We ran LAK on FrRb₂TaTe₄ in I4̄2m, tetragonal and found that its hole mass (harmonic mean over directions) is 0.906 m_e.